Compound & Space group & System & Theory & Remark & Result \\
\hline
orthorhombic BaCO₃ & Pnma & F incorporated on the O sublattice (F_{O}), Wyckoff position 8d at (0.08, 0.04, 0.82), chemical potential limit that minimizes the defect formation energy & r²SCAN with HSE06 band edges & - & E_f(q = +1, E_F = E_VBM) -1.18 eV \\
monoclinic WO3 & P21/c & F on O's site, site 4e at 0.02 0.24 0.74, in the growth that favours it most & r²SCAN with HSE06 band edges & further charges may be stable & E_f(q = 0, E_F = E_VBM) -0.06 eV \\
Sr₂GaGeN & P2₁/m & O incorporated on the N sublattice (O_{N}), at the chemical potential limit most favorable to the defect & r²SCAN with HSE06 band edges & further charges may be stable & E_f(q = +1, E_F = E_VBM) 0.50 eV; E_f(q = 0, E_F = E_VBM) 0.98 eV \\
benitoite-type BaSi₄O₉ & - & Fe incorporated on the Si sublattice (Fe_{Si}), Wyckoff position 2c at (1/3, 2/3, 0), chemical potential limit giving the lowest defect formation energy & r²SCAN with HSE06 band edges & - & E_f(q = +1, E_F = E_VBM) -0.37 eV; E_f(q = 0, E_F = E_VBM) 1.11 eV \\
tetragonal BaTiO₃ & - & Fe incorporated on the Ba sublattice (Fe_{Ba}), at the chemical potential limit most favorable to the defect & r²SCAN with HSE06 band edges & By its imaginary polar vibration the perfect crystal would distort at 0 K, and these numbers are for the undistorted form & E_f(q = +2, E_F = E_VBM) -2.07 eV; E_f(q = +1, E_F = E_VBM) -0.94 eV; E_f(q = 0, E_F = E_VBM) 1.47 eV \\
strontium bismuth scandium oxide (Sr₂BiScO₆) & P2₁/c & W incorporated on the Bi sublattice (W_{Bi}), at the chemical potential limit most favorable to the defect & r²SCAN with HSE06 band edges & - & E_f(q = +1, E_F = E_VBM) -2.75 eV \\
magnesium vanadium oxide (Mg₃V₂O₈) & R3̄m & Si incorporated on the vanadium sublattice (Si_{V}), at the chemical potential limit most favorable to the defect & r²SCAN with HSE06 band edges & further charges may be stable & E_f(q = 0, E_F = E_VBM) 2.54 eV; E_f(q = -1, E_F = E_VBM) 3.91 eV \\
cesium bismuth fluoride (CsBiF₆) & R3̄ & Zr incorporated on the Bi sublattice (Zr_{Bi}), at the chemical potential limit most favorable to the defect & r²SCAN with HSE06 band edges & - & E_f(q = 0, E_F = E_VBM) 2.18 eV \\
Hf3SnO8 & P2 & F on O's site, site 2e at 0.28 0.21 0.82, in the growth that favours it most & r²SCAN with HSE06 band edges & - & E_f(q = 0, E_F = E_VBM) 1.76 eV \\
rock-salt BaS & Fm-3m & N on S's site, in the growth that favours it most & r²SCAN+rVV10 with HSE06 band edges & further charges may be stable & E_f(q = +3, E_F = E_VBM) -1.08 eV \\
barium zirconium nitride (BaZrN₂) & P4/nmm & interstitial Ba (Baᵢ), at the chemical potential limit most favorable to the defect & r²SCAN with HSE06 band edges & further charges may be stable & E_f(q = +2, E_F = E_VBM) -0.49 eV; E_f(q = +1, E_F = E_VBM) 1.56 eV; E_f(q = 0, E_F = E_VBM) 3.62 eV \\
C₁₆H₁₇N₃O₄ & P1̄ & Cl incorporated on the O sublattice (Cl_{O}), 2i, frac. coords. 0.47 0.39 0.68, atomic μ fixed by the host's decomposition phases & r²SCAN+rVV10 with HSE06 band edges & further charges may be stable & E_f(q = +1, E_F = E_VBM) 0.19 eV \\
AlGeO₃ & P3̄1m & Cl incorporated on the O sublattice (Cl_{O}), at the chemical potential limit most favorable to the defect & r²SCAN with HSE06 band edges & further charges may be stable & E_f(q = +1, E_F = E_VBM) -0.64 eV \\
barium hafnium oxide (Ba₄Hf₃O₁₀) & I4/mmm & interstitial O (Oᵢ), at the chemical potential limit most favorable to the defect & r²SCAN with HSE06 band edges & - & E_f(q = +2, E_F = E_VBM) 1.37 eV; E_f(q = 0, E_F = E_VBM) 1.47 eV \\
t-LaNbO₄ & - & antisite Nb on the La sublattice (Nb_{La}), at the chemical potential limit most favorable to the defect & r²SCAN with HSE06 band edges & - & E_f(q = +2, E_F = E_VBM) -5.38 eV; E_f(q = +1, E_F = E_VBM) -2.14 eV; E_f(q = 0, E_F = E_VBM) 2.09 eV; E_f(q = -2, E_F = E_VBM) 12.64 eV \\
silver cadmium aluminum oxide (AgCd₂AlO₄) & I4̄2m & antisite Cd on the Ag sublattice (Cd_{Ag}), μ_i fixed by the host's decomposition phases & r²SCAN with HSE06 band edges & further charges may be stable; Its formation energy is below zero at every Fermi level, so either the crystal takes up this defect in bulk, or a competing phase that would limit it isn't listed & E_f(q = 0, E_F = E_VBM) -0.21 eV \\
monoclinic Bi₄Ti₃O₁₂ & - & antisite Ti on the Bi sublattice (Ti_{Bi}), Wyckoff 2a (0.45, 0.25, 0.74), at the chemical potential limit that most favors the defect & r²SCAN with HSE06 band edges & - & E_f(q = +1, E_F = E_VBM) -1.00 eV \\
Na2LuMoO4(PO4) & Ibca & Mo on Lu's site, in the growth that favours it most & r²SCAN with HSE06 band edges & - & E_f(q = -1, E_F = E_VBM) 6.77 eV \\
barium zinc oxide (Ba₂ZnO₃) & C2/c & Eu incorporated on the Ba sublattice (Eu_{Ba}), 8f position, fractional coordinates 0.24, 0.1, 0.93, synthesis conditions most favouring the defect & r²SCAN with HSE06 band edges & - & E_f(q = +1, E_F = E_VBM) -1.73 eV; E_f(q = 0, E_F = E_VBM) 0.62 eV \\
strontium zinc tungsten oxide (Sr₂ZnWO₆) & P2₁/c & Al incorporated on the Zn sublattice (Al_{Zn}), at the chemical potential limit most favorable to the defect & r²SCAN with HSE06 band edges & further charges may be stable; The perfect crystal gains by a distortion that a defect or a carrier set off in another calculation, so it is probably unstable at 0 K, and these numbers are for the undistorted form & E_f(q = 0, E_F = E_VBM) 0.63 eV \\
Mg₂SiO₄ & Cmc2₁ & interstitial Si (Siᵢ), at the chemical potential limit most favorable to the defect & r²SCAN with HSE06 band edges & further charges may be stable & E_f(q = +4, E_F = E_VBM) -8.28 eV; E_f(q = +3, E_F = E_VBM) -5.00 eV; E_f(q = +2, E_F = E_VBM) -2.57 eV; E_f(q = +1, E_F = E_VBM) 2.65 eV; E_f(q = 0, E_F = E_VBM) 7.22 eV \\
magnesium platinum oxide (Mg₂Pt₃O₈) & C2/m & Sc incorporated on the Mg sublattice (Sc_{Mg}), μ_i fixed by the host's decomposition phases & r²SCAN with HSE06 band edges & - & E_f(q = +1, E_F = E_VBM) -0.03 eV \\
LiVO₂(TeO₃) & P2₁2₁2₁ & Mo incorporated on the vanadium sublattice (Mo_{V}), at the chemical potential limit most favorable to the defect & r²SCAN with HSE06 band edges & further charges may be stable & E_f(q = +1, E_F = E_VBM) -2.09 eV; E_f(q = 0, E_F = E_VBM) 0.44 eV \\
ordered Ba₀.₅Sr₀.₅O & R3̄m & Cl incorporated on the O sublattice (Cl_{O}), at the chemical potential limit most favorable to the defect & r²SCAN with HSE06 band edges & further charges may be stable & E_f(q = 0, E_F = E_VBM) 1.56 eV \\
molybdenum sulfide (MoS₂) & P6₃/mmc & Ta incorporated on the Mo sublattice (Ta_{Mo}), at the chemical potential limit most favorable to the defect & r²SCAN+rVV10 with HSE06 band edges & further charges may be stable; The perfect crystal gains by a distortion that a defect or a carrier set off in another calculation, so it is probably unstable at 0 K, and these numbers are for the undistorted form & E_f(q = +1, E_F = E_VBM) 0.63 eV; E_f(q = 0, E_F = E_VBM) 0.28 eV; E_f(q = -1, E_F = E_VBM) 0.74 eV \\
barium lanthanum oxide (BaLa₂O₄) & Fd3̄m & Y incorporated on the Ba sublattice (Y_{Ba}), at the chemical potential limit most favorable to the defect & r²SCAN with HSE06 band edges & further charges may be stable & E_f(q = +1, E_F = E_VBM) -2.63 eV; E_f(q = -1, E_F = E_VBM) 7.36 eV \\
ordered Mg₀.₁₂₅Cd₀.₈₇₅Te & F4̄3m & Dy incorporated on the Cd sublattice (Dy_{Cd}), 4b site (0.5, 0.5, 0.5), under growth conditions most favorable to the defect & r²SCAN+rVV10 with HSE06 band edges & further charges may be stable & E_f(q = -1, E_F = E_VBM) 4.08 eV \\
TeSe₂ & R3̄m & vacancy on the Te sublattice (V_{Te}), at the chemical potential limit most favorable to the defect & r²SCAN+rVV10 with HSE06 band edges & further charges may be stable & E_f(q = +4, E_F = E_VBM) 0.57 eV \\
In2O3 & Pbcn & Cl on O's site, site 8d at 0.15 0.39 0.4, in the growth that favours it most & r²SCAN with HSE06 band edges & further charges may be stable & E_f(q = +1, E_F = E_VBM) -1.12 eV \\
CaAs₂O₆ & P3̄1m & interstitial O (Oᵢ), at the chemical potential limit most favorable to the defect & r²SCAN with HSE06 band edges & further charges may be stable & E_f(q = +3, E_F = E_VBM) -0.40 eV; E_f(q = +2, E_F = E_VBM) 0.56 eV \\
hexagonal Li₃P & P6₃/mmc & interstitial Cu (Cuᵢ), at the chemical potential limit most favorable to the defect & r²SCAN with HSE06 band edges & - & E_f(q = +2, E_F = E_VBM) 0.31 eV; E_f(q = +1, E_F = E_VBM) -0.17 eV; E_f(q = 0, E_F = E_VBM) 1.10 eV \\
BaMgAsF & P4/nmm & antisite Mg on the Ba sublattice (Mg_{Ba}), at the chemical potential limit most favorable to the defect & r²SCAN with HSE06 band edges & - & E_f(q = 0, E_F = E_VBM) 1.18 eV \\